Calculated properties

When tetragonal intermetallic BaCa$_{4}$Cd (P4/mmm) ((001) biaxial strain, ε = +1.5%) is calculated with r2SCAN, the strain perpendicular to the (001) plane is -1.797 %.
When tetragonal dicobalt boride (I4/mcm) ((001) biaxial strain, ε = +0.8%) is calculated with r2SCAN, the strain perpendicular to the (001) plane is -0.788 %.
We ran r2SCAN on tetragonal indium gallium aluminum phosphide InGa$_{2}$AlP$_{4}$ (P$\bar{4}$m2) ((001) biaxial strain, ε = +0.5%) and found that its strain perpendicular to the (001) plane is -0.483 %.
We ran r2SCAN on tetragonal barium tungstate ((001) biaxial strain, ε = -1%) and found that its strain perpendicular to the (001) plane is 1.056 %.
We ran r2SCAN on tetragonal intermetallic HfPtPdCu (I$\bar{4}$m2) ((001) biaxial strain, ε = +2.4%) and found that its strain perpendicular to the (001) plane is -2.756 %.
We ran HSE06 on tetragonal potassium copper oxide KCuO (I4/mmm) ((001) biaxial strain, ε = -3%) and found that its strain perpendicular to the (001) plane is 1.791 %.
When tetragonal intermetallic Y$_{4}$Au$_{3}$Li (P4/mmm) ((001) biaxial strain, ε = +1.2%) is calculated with r2SCAN, the strain perpendicular to the (001) plane is -1.057 %.
We ran r2SCAN on tetragonal tin silicide SnSi$_{7}$ (P$\bar{4}$m2) ((001) biaxial strain, ε = +1.2%) and found that its strain perpendicular to the (001) plane is -0.915 %.